Simulation summary

Task: estimate the rev-vdW-DF2 result for the band of the bend of OH bonded to Hf (mixed with the Hf-O stretch of OH bonded to Hf; torsion of OH bonded to Si; the lower in wavenumber of 2 such; one mode per cell) at the reacting site before the step O-HfCl(OH)2* + H2O → O-Hf(OH)3* + HCl (earlier: HfCl4 binds at O-H and loses Cl as HCl, then H2O replaces the grafted group's Cl with OH, releasing HCl (twice)) on OH-terminated α-cristobalite SiO2(101) with 4.9 single Si-OH groups per nm² (in-plane cell area of 1.6 nm²) (remark: such values missed their lab check in r2SCAN+rVV10).
Answer: harmonic wavenumber 503 cm-1